ordered Sc₀.₂₅Al₀.₇₅N (space group Cm); r2SCAN meta-GGA; axial thermal expansivity (1/a)(da/dT) at 300 K 2.3 ppm/K; axial thermal expansivity (1/b)(db/dT) at 300 K 3.8 ppm/K; lattice thermal expansion coefficient (1/c)(dc/dT) at 300 K 3.9 ppm/K
ZrAs₂ (space group Pnma); r2SCAN meta-GGA; E_f -0.96 eV atom⁻¹
Sn(SO4)2·2H2O (space group P21/c); r²SCAN+rVV10; E_f -1.39 eV atom⁻¹
LaRhTeO₆ (space group P-31c), T = 600 K; r2SCAN meta-GGA; lattice thermal conductivity κ_L of an individual 100 nm crystallite along the a axis 3.8 W/(m K); lattice thermal conductivity κ_L of an individual 100 nm crystallite along the b axis 3.8 W/(m K); lattice thermal conductivity along the c axis within a single 100 nm grain 2.5 W/(m K)